Sn2Ni3Au2 (No. 166), (0001) surface, film 13.5 angstroms in thickness; MACE-MPA-0 (machine-learned potential); surface energy σ 1.00 J m⁻²
RuMoV (No. 129); HSE03; density of states within about 0.4 eV of the Fermi energy 0.550 states/eV per atom